DFT (PBEsol) run on Ti5Au2Al [I4/mmm, tetragonal] finished: elastic constant C33 = 182.9 GPa, elastic constant C44 = 92.22 GPa, VRH Poisson's ratio = 0.303, polycrystalline P-wave velocity = 5.037 km/s, transverse wave speed cT in a polycrystalline solid = 2.675 km/s, Debye temperature derived from elastic moduli = 351.6 K
DFT (PBEsol) run on La2Pd2SiAs [P-6m2, hexagonal] finished: elastic constant C33 = 113.7 GPa, elastic constant C44 = 38.85 GPa, VRH Poisson's ratio = 0.340, polycrystalline P-wave velocity = 4.446 km/s, transverse wave speed cT in a polycrystalline solid = 2.192 km/s, Debye temperature derived from elastic moduli = 262.4 K
DFT (PBEsol) run on Pt2AuAg3 [P-3m1, trigonal] finished: elastic constant C33 = 264.0 GPa, elastic constant C44 = 35.90 GPa, VRH Poisson's ratio = 0.355, polycrystalline P-wave velocity = 4.041 km/s, transverse wave speed cT in a polycrystalline solid = 1.914 km/s, Debye temperature derived from elastic moduli = 254.6 K
DFT (PBEsol) run on Zr4Zn3Al [P4/mmm, tetragonal] finished: elastic constant C33 = 140.0 GPa, elastic constant C44 = 86.13 GPa, VRH Poisson's ratio = 0.326, polycrystalline P-wave velocity = 5.016 km/s, transverse wave speed cT in a polycrystalline solid = 2.552 km/s, Debye temperature derived from elastic moduli = 324.8 K
hybrid DFT (HSE06) run on Sc3CuAl2 [P4/mmm] finished: elastic constant C33 = 110.7 GPa, elastic constant C44 = 81.48 GPa, VRH Poisson's ratio = 0.240, polycrystalline P-wave velocity = 6.425 km/s, transverse wave speed cT in a polycrystalline solid = 3.757 km/s, Debye temperature derived from elastic moduli = 466.9 K
DFT (PBEsol) run on BaSrAu4 [P6/mmm] finished: elastic constant C33 = 56.94 GPa, elastic constant C44 = 23.03 GPa, VRH Poisson's ratio = 0.344, polycrystalline P-wave velocity = 2.796 km/s, transverse wave speed cT in a polycrystalline solid = 1.364 km/s, Debye temperature derived from elastic moduli = 154.6 K
DFT (PBEsol) run on Ta2Co3Sn [P6_3/mmc, hexagonal] finished: elastic constant C33 = 399.9 GPa, elastic constant C44 = 64.63 GPa, VRH Poisson's ratio = 0.335, polycrystalline P-wave velocity = 5.152 km/s, transverse wave speed cT in a polycrystalline solid = 2.569 km/s, Debye temperature derived from elastic moduli = 357.6 K
DFT (PBEsol) run on Pt3NiAl4 [P4/mmm, tetragonal] finished: elastic constant C33 = 205.6 GPa, elastic constant C44 = 97.89 GPa, VRH Poisson's ratio = 0.398